First-principles data

| Crystal | Theory | Activation barrier from the adsorbed reactant [eV] |
|---|---|---|
| surface reaction NH₂NH_ads → NHNH_ads + H_ads on single-crystal Mo(110) | RPBE//rev-vdW-DF2 | 1.10 |